Computed values

HSE06 (relaxed in HSE06) predicts that interstitial H in amorphous InGaZnO4 (cooled at 270 K/ps) (mean over samples, Fermi level at the conduction band minimum, against ½H2) (remark: a learned potential made the glass; the activation energy is too high, to judge by measurements) has an E_form,min + E_mig (long-range), charge +1 of 0.29 eV.